First-principles data

When a neutral missing vanadium atom (Va_V) in tetragonal TiV2Sb [#131] (32-atom cell) is calculated with PBEsol, the density of states N(E) averaged over approximately EF ± 0.4 eV is 1.157 states/eV per atom. We ran BEEF-vdW on triclinic Cu3AgGe2S6 [#1] and found that its density of states N(E) averaged over approximately EF ± 0.4 eV is 0.137 states/eV per atom. We ran r2SCAN on SrAu2ZnGa [F222] and found that its density of states N(E) averaged over approximately EF ± 0.4 eV is 0.425 states/eV per atom. We ran revTPSS on Ti2IrCo2PtAl2 [P-4m2] and found that its density of states N(E) averaged over approximately EF ± 0.4 eV is 0.404 states/eV per atom, its DOS spin polarization near EF is 58.03 % and its highest spin moment of any atom is 1.313 μ_B. We ran PBEsol on platinum at the nickel position (Pt_Ni) in tetragonal Fe4NiAl5 [#123] (1 in 4) and found that its density of states N(E) averaged over approximately EF ± 0.4 eV is 0.942 states/eV per atom, its DOS spin polarization near EF is -46.77 % and its highest spin moment of any atom is 0.914 μ_B. When a neutral missing manganese atom (Va_Mn) in cubic ZrVMn4 [#216] (24-atom cell) is calculated with PBEsol, the density of states N(E) averaged over approximately EF ± 0.4 eV is 1.428 states/eV per atom, the DOS spin polarization near EF is 2.41 %, the total spin magnetic moment of the cell is 1.498 μ_B and the highest spin moment of any atom is 0.175 μ_B. We ran LDA on a neutral Cu vacancy (next to 9 Cu and 3 Rh) in RhCu5 [R32] (24-atom cell) and found that its density of states N(E) averaged over approximately EF ± 0.4 eV is 0.561 states/eV per atom. When cubic HfRu3C [#221] is calculated with rMS-RPBEl, the density of states N(E) averaged over approximately EF ± 0.4 eV is 0.303 states/eV per atom. When silicon at the ruthenium position (Si_Ru) in orthorhombic ruthenium diboride (12.5% Si) is calculated with EV93, the density of states N(E) averaged over approximately EF ± 0.4 eV is 0.261 states/eV per atom. When lead at the silicon position (Pb_Si) (site 5 of 6) in rhombohedral SnSi6C2Ge5 [#160] (1 in 18) is calculated with mBEEF, the density of states N(E) averaged over approximately EF ± 0.4 eV is 0.048 states/eV per atom. We ran r2SCAN+SOC on gold at the silver position (Au_Ag) in tetragonal HfPd6Ag [#123] (1 in 4) and found that its density of states N(E) averaged over approximately EF ± 0.4 eV is 0.737 states/eV per atom. We ran PBEsol on silicon at the cobalt position (Si_Co) (6-fold site) in cubic Ti4Co7Ge6 [#229] (1 in 14) and found that its density of states N(E) averaged over approximately EF ± 0.4 eV is 0.883 states/eV per atom. We ran r2SCAN-L on a neutral aluminum antisite on the iron site (Al_Fe) in hexagonal BaFe2Al9 [#191] (24-atom cell) and found that its density of states N(E) averaged over approximately EF ± 0.4 eV is 0.309 states/eV per atom. When a neutral lithium interstitial (Li_i) in trigonal NbW3Se5Te3 [#156] (36-atom cell) is calculated with vdW-DF, the density of states N(E) averaged over approximately EF ± 0.4 eV is 0.327 states/eV per atom. We ran r2SCAN on manganese at the ruthenium position (Mn_Ru) in tetragonal Ru2Ir3Zn [#123] (12.5% Mn) and found that its density of states N(E) averaged over approximately EF ± 0.4 eV is 0.786 states/eV per atom, its DOS spin polarization near EF is 7.72 %, its total spin magnetic moment of the cell is 2.133 μ_B and its highest spin moment of any atom is 3.366 μ_B. When a neutral tellurium antisite on the yttrium site (Te_Y) (next to 3 Se and 3 Te) in rhombohedral Y8ZnTe4Se3 [#166] (32-atom cell) is calculated with r2SCAN, the density of states N(E) averaged over approximately EF ± 0.4 eV is 0.336 states/eV per atom. We ran TM on monoclinic Ba3Au4In2 [#12] and found that its density of states N(E) averaged over approximately EF ± 0.4 eV is 0.627 states/eV per atom. We ran PBEsol on a neutral missing vanadium atom (Va_V) in tetragonal TaV2Fe3 [#123] (24-atom cell) (remark: doubtful) and found that its density of states N(E) averaged over approximately EF ± 0.4 eV is 0.889 states/eV per atom. When a neutral Pt vacancy in ZrMnPt2 [P4/mmm] (32-atom cell) is calculated with PBEsol, the density of states N(E) averaged over approximately EF ± 0.4 eV is 0.608 states/eV per atom, the DOS spin polarization near EF is -67.97 %, the total spin magnetic moment of the cell is 22.63 μ_B and the highest spin moment of any atom is 3.042 μ_B. When tetragonal CaMgGa2 [#123] is calculated with vdW-DF-cx, the density of states N(E) averaged over approximately EF ± 0.4 eV is 0.333 states/eV per atom. We ran HISS on Pd4Au [Immm] and found that its density of states N(E) averaged over approximately EF ± 0.4 eV is 0.978 states/eV per atom. When Sr4YSe5 [I4/m] is calculated with PBEsol, the density of states N(E) averaged over approximately EF ± 0.4 eV is 0.258 states/eV per atom. We ran HSE06 on triclinic Ir4Rh6NiPt3 [#1] and found that its density of states N(E) averaged over approximately EF ± 0.4 eV is 0.902 states/eV per atom and its ΔH_mix relative to Ir2Rh3Pt2 (C2/m) and Ir2Rh3Ni2 (C2/m) is -1.299 meV per atom. When a neutral missing tungsten atom (V_W) (site 2 of 2) in orthorhombic W2Ir5Pt [#38] (32-atom cell) is calculated with r2SCAN, the density of states N(E) averaged over approximately EF ± 0.4 eV is 0.549 states/eV per atom. We ran HSE03 on a neutral yttrium antisite on the tantalum site (Y_Ta) in triclinic Y2Ta2C3 [#2] (35-atom cell) and found that its density of states N(E) averaged over approximately EF ± 0.4 eV is 0.333 states/eV per atom. When tetragonal Zr2Nb2CN [#99] is calculated with BEEF-vdW, the density of states N(E) averaged over approximately EF ± 0.4 eV is 0.735 states/eV per atom. We ran PBEsol on orthorhombic Hf3TiV2Si4Ge2 [#25] and found that its density of states N(E) averaged over approximately EF ± 0.4 eV is 0.731 states/eV per atom and its highest Γ-point phonon frequency of the simulation cell is 368.4 1/cm. When gold at the aluminum position (Au_Al) in B2 ruthenium aluminide (1 in 16) is calculated with optB88-vdW, the density of states N(E) averaged over approximately EF ± 0.4 eV is 0.822 states/eV per atom. When tetragonal Ti2Al5 [#139] is calculated with PBEsol, the density of states N(E) averaged over approximately EF ± 0.4 eV is 0.685 states/eV per atom. We ran r2SCAN on cadmium at the silver position (Cd_Ag) (next to 8 Ag and 4 Ga) in tetragonal Ag6GaSn [#123] (1 in 24) (remark: doubtful) and found that its density of states N(E) averaged over approximately EF ± 0.4 eV is 0.263 states/eV per atom. We ran rev-vdW-DF2 on As substituting for Sb in Nb5Ge2Sb [Fmmm] (1 in 4) and found that its density of states N(E) averaged over approximately EF ± 0.4 eV is 0.580 states/eV per atom. We ran HSEsol on orthorhombic WMo11 [#71] and found that its density of states N(E) averaged over approximately EF ± 0.4 eV is 0.446 states/eV per atom.